Calculated properties

Task: estimate the ωB97M(2) with measured sublimation enthalpies result for the conversion of gaseous Pt(CH3)2(CO)2 + H2 into solid Pt and gaseous 2 CO + 2 CH4 (remark: the same calculation in ωB97M-V missed its lab check).
Answer: ΔH_rxn(298 K) -1.32 eV

Task: estimate the transition-state theory on ωB97M-V//r2SCAN+rVV10 result for the ligand transfer F* + BBr3 → Br* + BFBr2, which hands Br to a top Si atom (originally bonded to 3 O and 1 F) on amorphous SiO2 with 4.1 F per nm² (1.45 nm² cell) (remark: r2SCAN+rVV10 missed its lab check on barriers; one patch of a glass that a learned potential made; the surface is metastable, as it has a lower form).
Answer: log10 of the rate per empty site in s⁻¹ for gas-phase reactant at 1 Torr crossing the barrier at 150 °C -12.6, log10 of the rate per empty site in s⁻¹ for gas-phase reactant at 1 Torr crossing the barrier at 250 °C -10.1, log10 of the rate per empty site in s⁻¹ for gas-phase reactant at 1 Torr crossing the barrier at 350 °C -8.4, lg(k/s⁻¹) at 150 °C, reactant already adsorbed -6.9, lg(k/s⁻¹) at 250 °C, reactant already adsorbed -3.3 and lg(k/s⁻¹) at 350 °C, reactant already adsorbed -0.9

Q: What does HSE06 (relaxed in HSE06) give for interstitial H in amorphous In-Si oxide (In:Si = 5:1) (155-atom sample no. 2) (remark: a learned potential made the glass; not checked against measurements; the RPA puts such levels lower in energy)?
A: The depth of the (+1/-1) level below the conduction band edge with each charge state at its most stable site and only the hydride counted at -1 is -0.93 eV and the (+1/-1) charge transition level below the conduction band minimum, between the most stable site of each charge state is -0.50 eV.

Q: What does PBEsol give for diffusion of the interstitial B along the Σ9 (221)[1-10] symmetric tilt grain boundary in CsCl-type RuAl (remark: not checked against measurements; some host atoms leave their sites in the lowest form)?
A: The migration barrier E_m, [1-10] direction is 2.06 eV, the migration barrier E_m, [11-4] direction is 2.52 eV, the minimum migration barrier over directions, relative to the bulk value is 0.69 eV and the migration barrier in the easiest direction minus the bulk's, plus the segregation energy is -1.07 eV.

Task: estimate the HSE06 result for the B_Si defect near the polar-face SiO2/4H-SiC interface (1.5 Å into the amorphous SiO2 from interface 2, the C face, (000-1), of 4H-SiC against SiO2, at a site bonded to 1 C + 3 O, Fermi level at the VBM of 4H-SiC, against α-rhombohedral B and Si) (remark: one site in one model; not checked against measurements).
Answer: ΔE_f, charge state +1 2.02 eV, ΔE_f, charge state 0 2.29 eV and ΔE_f, charge state -1 3.41 eV

Task: estimate the HSE06 on r2SCAN+rVV10 geometries result for wurtzite ZnO doped with La (12.5% of cation sites), charge-compensated by cation vacancies (6.25% of cation sites) (stress-free, single Zn39La6O48 special quasirandom structure, collective polarization reversal through the hexagonal-BN-like intermediate).
Answer: calculated VBM–CBM gap (at the transition state) 2.80 eV

Q: What does r2SCAN ΔSCF on r2SCAN+rVV10 geometries give for a surface O atom (bonded to H and 2 Ga; 0.1 Å below the adsorbate-free surface's top heavy atom) beside the adsorbed product of the step H2 → H* + H* (H2 dissociates at a bond to H) on clean β-Ga2O3(010) surface (θ = 0.73 nm⁻²) (remark: its lab check passed, but had no case like this; the surface is metastable, as it has a lower form; the product may have lower forms)?
A: The E_B(O 1s) (adsorbate-free surface E_vac = 0, calibrated to one experimental line) is 538.16 eV, the oxygen 1s core-electron binding energy shift (ΔCEBE) from the same level in the substrate is 1.82 eV, the O 1s initial-state shift vs. the substrate line is 0.92 eV and the final-state (screening) contribution to the O 1s binding energy shift from the substrate line is 0.90 eV.

Task: estimate the RPBE on r2SCAN geometries result for a substitutional Ga impurity at the Nb site in NbSi2 (P6_222) (Δμ_i ≤ 0 and vacancy E_f ≥ 0 as the only bounds on the rich limits, no limits from other compounds) (remark: not checked against measurements).
Answer: heat of solution of bulk gallium at the Nb-rich limit 4.08 eV and heat of solution of bulk gallium at the Si-rich limit 2.51 eV

Q: What does PBEsol with a finer k-mesh on r2SCAN+rVV10 geometries give for an MFM capacitor at V = 0 (film: Pca21 ZrO2 (001), both electrodes: Mo (110)) (8 cation planes thick, bcc Mo strained to fit the film, abrupt single-domain model, polarization counted from cubic fluorite, with 1/2 O added and 1/2 H added for each outermost cation at its top interface, at the bottom electrode) (remark: the same calculation in r2SCAN+rVV10 missed its lab check; includes any change in the interface's bonding)?
A: The change in electron Schottky barrier height on polarization reversal (P away from minus toward the electrode) is 0.01 eV.

Task: estimate the B3LYP-D4/C-PCM result for the second transition state in the aqueous oxidation of the Si-Si bond of SiH(SiH3)F-SiH3 (a cluster model of silicon) by peracetic acid with HF (3 further explicit waters, etchant at 1 mol/L, its parts already together, multistep oxidation; at this point: Si-O forms, Si-Si breaks, O-O breaks and 3 H transfers).
Answer: Si–Si distance to the leaving group 2.444 Å and imaginary frequency (absolute value) 492 cm^-1

Task: estimate the r2SCAN+rVV10 result for H-passivated Ge(111) slab, one H per top Ge atom, with 0.8 HF per square nanometre adsorbed on it (1.25 nm² surface cell) (remark: a rebuilt layer, which a real surface needn't reach; this method missed its lab check on level shifts).
Answer: vacuum level shift relative to the unmodified surface, referenced to the electrostatic potential deep in the slab 0.49 eV

Task: estimate the BEEF-vdW on rev-vdW-DF2 geometries result for an ordered monolayer of the phosphonic acid C11H23O3P (R-PO(OH)2 → RPO3H* + ½ H2, R = undec-10-enyl) on unfunctionalized NiAl(110) (packing density 4.33 molecules/nm², 1 per supercell) (remark: not checked against measurements).
Answer: ΔE_rxn per molecule (vs uncoated surface + gas, negative if favourable) -2.82 eV and work function of the unfunctionalized surface 4.93 eV

Task: estimate the HSE06 result for a substitutional Hf impurity at the Mg site in MgO (charge 0, spin 1, about C2h symmetry, nucleus: Mg with 6 O at 2.07 to 2.11 Å, 3.05 Å from the atom with the most spin, mean of 2 alike).
Answer: ∫(ρ↑ − ρ↓) dV over the atom's Voronoi cell 0.010 electrons, atomic s spin population ρ_s (PAW sphere) 0.002 electrons and d-orbital spin population in the atom's PAW sphere 0.001 electrons

Q: What does LAK on r2SCAN geometries give for an O atom (bonded to 1 Ga and 3 Zn; 2.83 Å from the defect) at an O vacancy (charge 0; the missing O was bonded to 2 Ga and 1 Zn; nearest metals Ga at 1.5 Å, Ga at 1.5 Å, Zn at 2.1 Å, Zn at 3.0 Å and Zn at 3.4 Å) in amorphous Ga-Zn oxide (Ga:Zn = 1:5) (remark: such values missed their lab check; a learned potential made the glass)?
A: The ¹⁷O quadrupole coupling constant (C_Q) is -2.14 MHz.

Q: What does HSE06 give for a substitutional Mn impurity at the Ga site adjacent to a N vacancy in GaN (lowest-energy structure taken separately for each charge) (remark: not checked against measurements)?
A: The lowest principal value of the defect elastic dipole, q = -1, Fermi energy at the valence-band maximum (expansion positive) is -7.2 eV, the elastic dipole tensor, middle principal component, q = -1, E_F at VBM, positive if the defect expands the lattice is -2.5 eV and the largest principal value of the elastic dipole tensor in charge state -1 with the Fermi level at the VBM (positive for lattice expansion) is 4.4 eV.

Task: estimate the HSE06-D3//r2SCAN+rVV10 result for AlEt3 adsorbed on a free monolayer of WS2 (coverage 0.72 per nm², intact) (remark: not checked against measurements; counts from the monomer, though the vapour can be largely dimers).
Answer: adsorption energy, negative when adsorption is favourable -1.11 eV

Q: What does HSE06 on r2SCAN geometries give for an O atom (bonded to 2 Ga and 1 Zn; to 3 Ga and 1 Zn without the defect; 3.20 Å from the defect) at an O vacancy with one H 2.5 Å away (charge -1; as H on metal; the missing O was bonded to 2 In, 1 Ga and 1 Zn; the metals nearest to the vacant site are In at 1.8 Å, In at 1.9 Å, Ga at 2.3 Å, Zn at 2.5 Å and Zn at 3.7 Å) in amorphous In-Ga-Zn oxide (In:Ga:Zn = 1:3:2) (remark: such values missed their lab check; a learned potential made the glass; metals trap two of the electrons, and in HSE06 such forms are almost never as stable as charge +1)?
A: The ¹⁷O quadrupole coupling constant (C_Q) is -4.14 MHz.

Q: What does r2SCAN ΔSCF give for a Zn atom (neighbours O at 1.90, 1.94 and 1.99 Å; H at 1.81 Å; nearest metal Zn at 2.88 Å; 1.74 Å from the defect) at an O vacancy holding one H (charge +1; as H on metal; the missing O was bonded to 2 In and 2 Zn; nearest metals Zn at 1.7 Å, In at 2.0 Å, In at 2.6 Å, Zn at 2.8 Å and Zn at 3.0 Å) in In-Ga-Zn oxide (amorphous, 5:1:6 metal atomic ratio) (remark: not checked against measurements; a learned potential made the glass; without the cell's charged background, about 0.2 eV higher per unit of positive charge)?
A: The Zn 2p core-level shift (CLS) from the mean Zn binding energy in the pristine film is 0.27 eV.

Q: What does PBEsol ΔSCF on r2SCAN+rVV10 geometries give for an N atom (in C2H6N; bonded to 2 C, and to Ir of the surface) of the adsorbed product of the step Ta(NMe2)5 → Ta(NMe2)4* + NMe2* on clean (111) surface of iridium (θ = 0.98 nm⁻²) (remark: not checked against measurements; the product may have lower forms)?
A: The core-level N 1s binding-energy shift (relative to N bonded to 2 C and Ta in gaseous Ta(NMe2)5, a mean over 5 such atoms, after adding the adsorbate-free surface's work function) is 0.35 eV.

Task: estimate the DD-r2SCAN result for Ga on Al's site next to Y on Al's site in α-Al2O3 (R-3c) (in its lowest form at each charge) (remark: the supercell may bias an open shell's anisotropy; not checked against measurements).
Answer: rate of change of the formation energy with equibiaxial tensile strain in (001), charge +1, Fermi level at the top of the valence band -470 meV/%, rate of change of the formation energy with uniaxial-stress tensile strain along [100], q = +1, Fermi energy at the valence band edge, lowest value over orientations -189 meV/% and upper limit over orientations of the formation energy vs. tensile strain slope, uniaxial stress along [100], charge +1, Fermi energy at the valence band edge -139 meV/%

Q: What does PBEsol ΔSCF on r2SCAN+rVV10 geometries give for a surface Ru atom (bonded to 2 H and 9 Ru; level with the adsorbate-free surface's top heavy atom; one of 3 alike) beside reacted Hf(NEtMe)4 (turned into C12H33HfN4 (with H from the slab, with no bond to the surface)) on ruthenium (0001) bearing a complete H adlayer in the fcc positions (θ = 0.63 nm⁻²) (remark: its lab check passed, but had no case like this; other products may be lower)?
A: The Ru 3d5/2 core-level binding energy relative to E_F (calibrated against one experimental peak) is 279.73 eV and the ruthenium 3d5/2 core-electron binding energy shift (ΔCEBE) from the same level in the substrate is -0.26 eV.

Task: estimate the r2SCAN on HSE06 geometries result for a substitutional La impurity at the Zr site adjacent to an O vacancy in HfZrO4 (Pc) (polar orthorhombic phase, Hf and Zr in alternate (001) planes, charge 0, spin 1/2, on the O site with 1 Hf and 2 Zr at a mean 2.11 Å, about C1 symmetry, nucleus: Hf with 6 O at 2.04 to 2.20 Å, with the most spin) (remark: the isotropic part lacks core polarization).
Answer: ¹⁷⁷Hf isotropic hyperfine parameter a_iso 154 MHz and dipolar ¹⁷⁷Hf hyperfine coupling constant T (A∥ = a_iso + 2T) 10.8 MHz

Q: What does PBE0-D3(BJ)/SMD//B3LYP-D4 give for silicon oxidation by aqueous H2O2 in the cluster approximation (Si-Si bond of SiH2(SiH3)-SiH3) (with 1 more explicit water and 1 M etchant, oxidation over multiple steps) (remark: this method missed its lab check; the change with temperature is unreliable)?
A: The per-bond log10 TST rate (rate in s⁻¹) for 1 M etchant at T = 80 °C is -9.1.

Task: estimate the r2SCAN-D4/SMD//B3LYP-D4 with 12 explicit outer waters result for the aqueous equilibrium [Sb(OH)6]⁻ + C6H6O2 ⇌ [Sb(C6H4O2)(OH)4]⁻ + 2 H2O (ligand, in any protonation state: catecholate) (remark: not checked against measurements, and ωB97M-V/SMD's mean absolute error on binding constants is 2.5 log units).
Answer: logarithmic equilibrium constant log K at 25 °C 4.5